First-principles data

Co at the coincidence interface of Rh(111) with β-Si3N4(0001), one solute atom per 1.56 nm², matched at 25:3 surface cells, rotated by 30°, Si3N4 strained by 2% and 2% by r²SCAN (remark: not checked against measurements; an idealized interface, with no sites tried inside the Si3N4; the host has moments that may be an artifact) -> free-surface segregation energy from a substitutional site in bulk Rh (negative if bound) (solute on the Rh fracture surface) -0.29 eV
Ni at the Σ9 (221)[1-10] symmetric tilt grain boundary in fcc Rh, one solute atom per 0.87 nm² by r²SCAN (remark: not checked against measurements; the host has moments that may be an artifact) -> free-surface segregation energy from a substitutional site in bulk Rh (negative if bound) (solute at its most stable site on either fracture surface) -0.33 eV
Cl at the Rh(111)/TiN(111) coincidence interface with N-terminated TiN, one solute per 1.00 nm² of interface, lattice-matched at 16:13 surface cells with a 13.9° twist, mismatch strain of -0.4% and -0.4% taken up by TiN by r²SCAN (remark: not checked against measurements; an idealized interface, with no sites tried inside the TiN; the host has moments that may be an artifact) -> free-surface segregation energy from a substitutional site in bulk Rh (negative if bound) (solute on the Rh fracture surface) -5.00 eV